First-principles data

Within r2SCAN+D3(BJ)-ATM, a neutral sodium antisite on the lithium site in ordered KNa0.5Li0.5Te (No. 115) (48 atoms per supercell, pure elements as reference) is found to have a formation energy of 0.09 eV.